Task: estimate the r²SCAN+rVV10 result for Tl2InPuBr8 [No. 10].
Answer: average volume per atom 35 Å³/atom

Task: estimate the r²SCAN+rVV10 result for TlLuS2 [No. 194].
Answer: avg. Bader charge (Tl) 0.62 e, avg. Bader charge (Lu) 1.98 e and avg. Bader charge (S) -1.30 e